Computed values

HSE06 hybrid DFT gives substitutional Mn on the W site with an adjacent H adatom in freestanding single-layer 2H-WS<sub>2</sub> (remark: may be a broken-symmetry spin state; such sites, shapes and spins missed their lab check) a spin magnetic moment per supercell, charge state +1 of 1 μB and a spin magnetic moment per supercell, charge state 0 of 2 μB.
HSE06 hybrid DFT gives a Si vacancy near the interface of pseudomorphic Si0.75Ge0.25 on Si(001) (7.5 Å into the Si from interface 1, at a site bonded to 4 Si) (remark: one site in one model) a M<sub>tot</sub> (spin) for charge state -2 of 0.00 μB and a minimum Si–Si distance across the vacancy (q = -2) of 2.63 Å.